Calculated properties

Task: estimate the r2SCAN+rVV10 result for a V$_{S}$ (q = 0) center in ZrLa$_2$S$_5$ (space group Pnma).
Answer: total magnetic moment difference (cell with one vacancy minus perfect cell) 0.00 μ_B

Task: estimate the r2SCAN+rVV10 result for a V$_{Mo}$ (q = 0) center in 3R-MoSe$_2$ (space group R3m).
Answer: total magnetic moment difference (cell with one vacancy minus perfect cell) 0.00 μ_B

Task: estimate the r²SCAN result for a V$_{Ga}$ (q = 0) center in AlGaFeSe$_4$ (space group P3m1).
Answer: total magnetic moment difference (cell with one vacancy minus perfect cell) 0.43 μ_B

Q: What does r²SCAN give for a V$_{O}$ (q = 0) center in Zn$_4$O$_3$S (space group I-42m)?
A: The total magnetic moment difference (cell with one vacancy minus perfect cell) is 0.00 μ_B.

Task: estimate the r2SCAN+U result for a V$_{O}$ (q = 0) center in Ti$_6$Mg$_6$BaLi$_2$O$_{20}$ (space group R-3).
Answer: total magnetic moment difference (cell with one vacancy minus perfect cell) 0.00 μ_B

Task: estimate the r²SCAN result for a neutral O vacancy in CuPdVO6 (space group P42nm).
Answer: total magnetic moment difference (cell with one vacancy minus perfect cell) 0.00 μ_B

Q: What does r2SCAN+U give for a Vac$_{As}$ (q = 0) center in V$_3$As$_2$O$_9$ (space group P4bm)?
A: The total magnetic moment difference (cell with one vacancy minus perfect cell) is 1 μ_B.

Task: estimate the LDA result for a V$_{N}$ (q = 0) center in Hf$_7$Li$_8$N$_{12}$ (space group C2/m).
Answer: total magnetic moment difference (cell with one vacancy minus perfect cell) 0.00 μ_B

Task: estimate the r²SCAN result for a neutral N vacancy in Mn3Hf2N5 (space group R-3m).
Answer: total magnetic moment difference (cell with one vacancy minus perfect cell) 0.03 μ_B

Task: estimate the r²SCAN result for a V$_{Pt}$ (q = 0) center in Pt$_{17}$Ge$_9$ (space group Cm).
Answer: total magnetic moment difference (cell with one vacancy minus perfect cell) 0.00 μ_B

Q: What does r2SCAN+rVV10 give for a neutral Te vacancy in Sr9In2As6Te3 (space group Pmmn)?
A: The total magnetic moment difference (cell with one vacancy minus perfect cell) is 1.02 μ_B.

Q: What does r²SCAN give for a neutral O vacancy in Y2GeO5 (space group C2/c)?
A: The total magnetic moment difference (cell with one vacancy minus perfect cell) is 0.00 μ_B.

Task: estimate the r²SCAN result for a V$_{Se}$ (q = 0) center in Mg$_2$Ca$_2$As$_2$Se (space group R-3m).
Answer: total magnetic moment difference (cell with one vacancy minus perfect cell) 0.00 μ_B

Task: estimate the r²SCAN result for a neutral O vacancy in CrSi11O25 (space group P1).
Answer: total magnetic moment difference (cell with one vacancy minus perfect cell) 2 μ_B

Q: What does r²SCAN give for a neutral O vacancy in CaPtSiO5 (space group P212121)?
A: The total magnetic moment difference (cell with one vacancy minus perfect cell) is 0.00 μ_B.

Task: estimate the r²SCAN result for a neutral Ga vacancy in Mo2GaB2 (space group I-4m2).
Answer: total magnetic moment difference (cell with one vacancy minus perfect cell) 0.00 μ_B

Q: What does r²SCAN give for a V$_{Pt}$ (q = 0) center in Au$_3$Pt$_2$Ba (space group P6/mmm)?
A: The total magnetic moment difference (cell with one vacancy minus perfect cell) is 0.00 μ_B.

Q: What does r²SCAN give for a V$_{Li}$ (q = 0) center in Ag$_{15}$Li$_5$Po$_3$ (space group P-3)?
A: The total magnetic moment difference (cell with one vacancy minus perfect cell) is 0.00 μ_B.

Task: estimate the r²SCAN result for a V$_{N}$ (q = 0) center in Zr$_{17}$Li$_{28}$N$_{32}$ (space group Cm).
Answer: total magnetic moment difference (cell with one vacancy minus perfect cell) 0.00 μ_B

Task: estimate the r²SCAN result for a V$_{O}$ (q = 0) center in Mn$_2$Y$_2$O$_7$ (space group Fd-3m).
Answer: total magnetic moment difference (cell with one vacancy minus perfect cell) 2 μ_B

Task: estimate the r²SCAN result for a V$_{O}$ (q = 0) center in β-GaLiO$_2$.
Answer: total magnetic moment difference (cell with one vacancy minus perfect cell) 0.00 μ_B

Q: What does r²SCAN give for a V$_{Al}$ (q = 0) center in alpha-AlLiO$_2$?
A: The total magnetic moment difference (cell with one vacancy minus perfect cell) is 3 μ_B.

Task: estimate the r²SCAN result for a V$_{Pt}$ (q = 0) center in Pt$_{11}$Ge$_6$ (space group C222).
Answer: total magnetic moment difference (cell with one vacancy minus perfect cell) 0.00 μ_B

Task: estimate the r²SCAN result for a V$_{C}$ (q = 0) center in Cr$_2$Sc$_2$C$_3$ (space group C2/m).
Answer: total magnetic moment difference (cell with one vacancy minus perfect cell) 0.00 μ_B

Q: What does r²SCAN give for a V$_{Lu}$ (q = 0) center in C-type Lu$_2$O$_3$?
A: The total magnetic moment difference (cell with one vacancy minus perfect cell) is 1 μ_B.

Task: estimate the r2SCAN+U result for a neutral O vacancy in FeGa(AsO4)2 (space group I-4).
Answer: total magnetic moment difference (cell with one vacancy minus perfect cell) 0.00 μ_B

Q: What does r²SCAN give for a V$_{O}$ (q = 0) center in ReIr$_2$O$_6$ (space group P4$_2$/mnm)?
A: The total magnetic moment difference (cell with one vacancy minus perfect cell) is 0.17 μ_B.

Task: estimate the r²SCAN result for a V$_{Ni}$ (q = 0) center in Pd$_9$Ni$_3$Ti$_4$ (space group Amm2).
Answer: total magnetic moment difference (cell with one vacancy minus perfect cell) 0.00 μ_B

Q: What does r²SCAN give for a V$_{Fe}$ (q = 0) center in AlIr$_3$FeLi (space group P-6)?
A: The total magnetic moment difference (cell with one vacancy minus perfect cell) is -3.49 μ_B.

Task: estimate the r²SCAN result for a V$_{Te}$ (q = 0) center in Mo$_3$Li$_2$Te$_4$ (space group P-1).
Answer: total magnetic moment difference (cell with one vacancy minus perfect cell) 0.00 μ_B

Q: What does r²SCAN give for a V$_{Ni}$ (q = 0) center in Pt$_3$NiTa$_2$ (space group Pmm2)?
A: The total magnetic moment difference (cell with one vacancy minus perfect cell) is 0.00 μ_B.

Q: What does r²SCAN give for a neutral Se vacancy in Sr2Mg2As2Se (space group R-3m)?
A: The total magnetic moment difference (cell with one vacancy minus perfect cell) is 0.00 μ_B.